DFT results

At the GGA-PBE level, LaZn2Si2 [Imm2] shows a volume of 19.0 Å³ per atom.